First-principles data

We ran MACE-MPA-0 (machine-learned potential) on Zr4NiGaN2 (space group P-6m2) and found that its volume is 15 Å3/atom.